Calculated properties

| Crystal | System | Method | Remark | ¹⁷O QCC (C_Q) [MHz] |
|---|---|---|---|---|
| InGaZnO4 (amorphous, low density, 5.53 g/cm³) | O atom (bonded to 2 In and 1 Zn; 3.87 Å from the defect) at an O vacancy (charge +2; the missing O was bonded to 2 In and 1 Zn; nearest metals Zn at 2.8 Å, In at 2.9 Å, Zn at 3.2 Å, In at 3.3 Å and Ga at 3.6 Å) | LAK on r²SCAN geometries | such values missed their lab check; a learned potential made the glass | -3.44 |